Computed values

crystal & space group & method & result \\
\hline
KCoFe2Br8 & P1 & HSE06 & calculated minimum vertical gap between the valence and conduction bands 1.46 eV \\
Rb$_{2}$B$_{10}$O$_{14}$(OH)$_{4}$·H$_{2}$O & P-1 & HSE06 & calculated minimum vertical gap between the valence and conduction bands 7.79 eV; calculated band gap including spin-orbit coupling 7.73 eV \\
C$_{6}$H$_{4}$BF$_{3}$N$_{2}$Se & P-1 & HSE06 & calculated minimum vertical gap between the valence and conduction bands 2.80 eV; calculated band gap including spin-orbit coupling 2.69 eV \\
C$_{4}$H$_{6}$N$_{2}$O & Fdd2 & HSE06 & calculated minimum vertical gap between the valence and conduction bands 5.09 eV; calculated band gap including spin-orbit coupling 5.09 eV \\